TaW₃Se₆Te₂ (P3m1, trigonal) by optB88-vdW -> density of states within about 0.4 eV of the Fermi level 0.238 states/eV per atom
BaMg2Au (Cmcm), (001) surface, 4.2 Å film by BEEF-vdW -> density of states within about 0.2 eV of the Fermi level 0.952 states/eV per atom
WRu₂Zn (Fm-3m, cubic), (1 1 0) facet, 8.6 Å film by BLYP -> work function 4.07 eV
La₂Ta₂O₅Se₂ (I4/mmm, tetragonal), (1 0 1) facet, 8.0 Å film by DFT-PBEsol -> theoretical band gap 0.00 eV